Simulation summary

AgGaS$_{2}$ (110) with a hexagonal YSi$_{2}$ (10$\bar{1}$0) overlayer, lattice match 3 | r2SCAN+rVV10 (remark: this method failed a lab check: work of separation) | ideal work of separation: 0.866 J m⁻²
Pnma Fe3C(010) on R-3m B6O(10-11) | r2SCAN+rVV10 | shortest nearest-neighbour distance across the interface: 2.03 Å | interface dipole: -0.532 eV
Im-3m Ta(110) on I4/mmm OsAl2(001) | r2SCAN+rVV10 | shortest nearest-neighbour distance across the interface: 2.63 Å | interface dipole: 1.82 eV
Cd4Te2SeS (space group I-4) | an estimate of the branch point (r2SCAN) | branch-point energy relative to the valence band maximum: 1.07 eV
YPO$_{4}$ (110) with a Mo (100) overlayer | r2SCAN+rVV10 (remark: this method failed a lab check: work of separation) | ideal work of separation: 1.36 J m⁻²
Sb (0001)/CaF$_{2}$ (111) | r2SCAN+rVV10 (remark: this method failed a lab check: a work of adhesion's change between two substrates) | ideal work of separation: 0.200 J m⁻² | work of adhesion (limited to the metal's work of cohesion): 0.205 J m⁻² | contact angle: 109 °
Rb$_{2}$PtS$_{2}$ (011) with a RuO$_{2}$ (110) overlayer | r2SCAN+rVV10 (remark: this method failed a lab check: work of separation) | ideal work of separation: 0.819 J m⁻²
SiGe (Ge content 25%)/SiSn (Sn content 6.25%), pseudomorphic on Si$_{0.75}$Ge$_{0.25}$(001) | HSE06 with spin–orbit coupling | conduction band lineup (Si$_{0.9375}$Sn$_{0.0625}$ measured from Si$_{0.75}$Ge$_{0.25}$): -0.0649 eV | valence band lineup (Si$_{0.75}$Ge$_{0.25}$ measured from Si$_{0.9375}$Sn$_{0.0625}$): 0.0122 eV | computed band gap E$_{g}$ of Si$_{0.75}$Ge$_{0.25}$: 1.02 eV | computed band gap E$_{g}$ of Si$_{0.9375}$Sn$_{0.0625}$: 0.967 eV